When the reaction (CH3)3CNH2* → CH3C(CH2)(CH3)NH2* + H* on Mo(110) precovered with 10.7 NH per nm² (1.12 nm² cell) is calculated with harmonic transition-state theory on optB88-vdW//rev-vdW-DF2 (remark: the same calculation in rev-vdW-DF2 missed its lab check on clean surfaces' barriers; may be too fast, as any rise to the separated fragments isn't counted), the lg(k_fwd/s⁻¹) at 200 °C is -0.6, the lg(k_fwd/s⁻¹) at 300 °C is 1.6, the lg(k_fwd/s⁻¹) at 400 °C is 3.1 and the log10 of the reactive uptake coefficient at 300 °C, excluding site blocking by the layer is -9.9.
When the reaction ZrBr4* + AlCl3* → AlBrCl3* + ZrBr3* on Al-terminated D023-ZrAl3(110) is calculated with harmonic transition-state theory on rev-vdW-DF2 (remark: this method missed its lab check on barriers; a lower path, on which other bonds change too, may exist; a reactant or product has no intact minimum), the log10 k_fwd (s⁻¹ per site, unit coverages) at 200 °C is -11.1, the log10 k_fwd (s⁻¹ per site, unit coverages) at 300 °C is -6.9 and the log10 k_fwd (s⁻¹ per site, unit coverages) at 400 °C is -4.0.
When the reaction Ir(C2H4)2(acac)* → Ir(C2H4)(acac)* + C2H4* on Ir(211) precovered with 7.7 O per nm² (1.82 nm² cell, acac: acetylacetonate) is calculated with harmonic transition-state theory on optB88-vdW//rev-vdW-DF2 (remark: the same calculation in rev-vdW-DF2 missed its lab check on clean surfaces' barriers; DFT didn't follow the whole path; may be too fast, as any rise to the separated fragments isn't counted), the lg(k_fwd/s⁻¹) at 200 °C is 3.3, the lg(k_fwd/s⁻¹) at 300 °C is 4.9, the lg(k_fwd/s⁻¹) at 400 °C is 6.0 and the log10 of the reactive uptake coefficient at 300 °C, excluding site blocking by the layer is 0.0.
When the reaction Al(Me-amd)* → Al* + Me-amd* on Al-terminated NiAl(100) (Me-amd: N,N'-dimethylacetamidinate) is calculated with harmonic transition-state theory on RPBE//rev-vdW-DF2, the lg(k_fwd/s⁻¹) at 200 °C is 6.8, the lg(k_fwd/s⁻¹) at 300 °C is 7.9, the lg(k_fwd/s⁻¹) at 400 °C is 8.8 and the log10(k_rev/s⁻¹) at 300 °C, per site at unit coverages is 2.4.
When the reaction Ru(CH2CHCHCH2)(PhEt)* → Ru(PhEt)* + CH2CHCHCH2* on Ru(10-15) precovered with 1.2 PhEt per nm² (1.69 nm² cell, PhEt: ethylbenzene) is calculated with harmonic transition-state theory on r2SCAN+rVV10//rev-vdW-DF2 (remark: the same calculation in rev-vdW-DF2 missed its lab check on clean surfaces' barriers; an adsorbate's ring lies on the surface, and has nearly left its metal; the barrier may be too high, as the path starts above the reactants' lowest state; the saddle has no imaginary mode on a rigid slab; may be too fast, as any rise to the separated fragments isn't counted), the lg(k_fwd/s⁻¹) at 200 °C is 4.8, the lg(k_fwd/s⁻¹) at 300 °C is 6.3 and the lg(k_fwd/s⁻¹) at 400 °C is 7.3.
We ran harmonic transition-state theory on rev-vdW-DF2 on SiClOCH(CH3)2* dissociating to CH3CH(CH3)O* + SiCl* on Si/Ti-terminated C54 TiSi2(131) in the a < b < c axis convention (remark: this method missed its lab check on barriers) and found that its lg(k_fwd/s⁻¹) at 200 °C is 8.5, its lg(k_fwd/s⁻¹) at 300 °C is 9.3, its lg(k_fwd/s⁻¹) at 400 °C is 9.8 and its log10(k_rev/s⁻¹) at 300 °C, per site at unit coverages is 8.8.
When H elimination from adsorbed CH3 to adsorbed CH2 on Si-terminated PtSi(011) (lattice axes b < a < c) carrying 15.8 preadsorbed Si/nm² (slab cell with a surface area of 1.58 nm²) is calculated with harmonic transition-state theory on RPBE//rev-vdW-DF2 (remark: the surface itself rearranges; the layer rearranges into a lower form than its reference; the barrier may be too high, as the path starts above the reactants' lowest state; the search may have missed a lower arrangement of the layer), the lg(k_fwd/s⁻¹) at 200 °C is -10.8, the lg(k_fwd/s⁻¹) at 300 °C is -6.7 and the lg(k_fwd/s⁻¹) at 400 °C is -3.8.
When the reaction Ru(tmm)(CO)* → Ru(CO)* + tmm* on Al/Ru-terminated RuAl(110) (tmm: trimethylenemethane) is calculated with harmonic transition-state theory on RPBE//rev-vdW-DF2 (remark: no saddle, and the path may rise further), the lg(k_fwd/s⁻¹) at 200 °C is 4.4, the lg(k_fwd/s⁻¹) at 300 °C is 5.8, the lg(k_fwd/s⁻¹) at 400 °C is 6.9 and the log10(k_rev/s⁻¹) at 300 °C, per site at unit coverages is 12.6.